Computed values

interstitial Ga atom in the vicinity of the a-Al₂O₃/a-InGaZn₄O₇ interface, 0.2 Å into the amorphous Al2O3 from interface 1, bonded to 4 O at charge +3, bonded to 3 O + 2 Zn at charge +1
functional: HSE06
remark: one site in one model; a metastable level; this method missed its lab check
transition level above valence band of amorphous InGaZn4O7 (+2/+1): 2.00 eV
transition level below conduction band of amorphous InGaZn4O7 (+2/+1): 0.48 eV
transition level above valence band of amorphous Al2O3 (+2/+1): 1.86 eV
transition level below conduction band of amorphous Al2O3 (+2/+1): 3.58 eV

Ga_Hf near the a-HfO₂/a-InGaZn₄O₇ interface, 6.0 Å into the amorphous HfO2 from interface 2, at a site bonded to 6 O
functional: HISS
remark: one site in one model; a metastable level in HSE06; a charge may be bound only by the small cell; the same calculation in HSE06 missed its lab check
transition level above valence band of amorphous InGaZn4O7 (0/-1): 1.82 eV